Computed values

| Crystal | Symmetry | Theory | Remark | Result |
|---|---|---|---|---|
| rhombohedral AcLiNI | R3m | hybrid DFT (HSE06) | - | theoretical band gap 2.46 eV |
| TmMoO4Cl | C2/m | hybrid DFT (HSE06) | 4f levels left out | theoretical least direct gap 4.10 eV |
| Ag9ZnIn2 | P4/mmm | DFT (r2SCAN) | - | mean interband ε2 from 800 to 2500 nm 24 |
| triclinic PbThP$_{2}$O$_{8}$ | P$\bar{1}$ | DFT (r2SCAN) | - | nearest neighbours (P–O) 1.53 Å; nearest neighbours (Th–O) 2.40 Å; nearest neighbours (Pb–O) 2.51 Å |
| monoclinic C$_{12}$H$_{22}$F$_{3}$OP | Cc | r2SCAN+rVV10 | - | mean electron mass 20.00 electron masses |
| monoclinic Pa$_{2}$FeS$_{6}$ | P2$_{1}$/c | DFT (r2SCAN) | - | Neel temperature 20 K; mean field temperature 34 K; Curie Weiss temperature -75 K; magnon bandwidth 7.1 meV; fastest magnon speed 4.7 km/s; slowest magnon speed 1.1 km/s |
| tetragonal Ga$_{2}$InLa$_{2}$ | P4/mbm | DFT (r2SCAN) | - | resistivity times mean free path along worst axis 25.6 ×10⁻¹⁶ Ω m² |
| orthorhombic Ga$_{3}$CuSc$_{2}$ | Fmmm | DFT (r2SCAN) | - | states at the Fermi level 0.60 per eV per atom |
| orthorhombic ZnAgCa$_{2}$ | Amm2 | DFT (r2SCAN) | - | electrons per atom (filled shells, Ag 4d) 9.9; band centre from the Fermi level (filled shells, Ag 4d) -5.19 eV; electrons per atom (filled shells, Zn 3d) 10; band centre from the Fermi level (filled shells, Zn 3d) -7.42 eV |
| monoclinic CdCuIrH$_{6}$ | C2 | r2SCAN shifted to the HSE06 gap | - | refractive index at 589 nm (at 51° from c) 2.53; refractive index at 589 nm (along b) 2.63; refractive index at 589 nm (at 29° from a) 2.66 |
| LiBa2PuO6 | Fm-3m | DFT (r2SCAN) | - | energy of formation -2.83 eV per atom |
| tetragonal SnAg$_{15}$Mg$_{4}$ | P4/mmm | DFT (r2SCAN) | - | interband ε2 (3 eV) 5.3; interband ε2 (5 eV) 3.6 |